1. one Ca atom on free-standing pristine monolayer 1H-MoS2: HSE06+rVV10 on r2SCAN+rVV10 geometries (remark: not checked against measurements; assumes that the spin changes freely) trans-sheet penetration energy barrier measured from the as-landed position 6.12 eV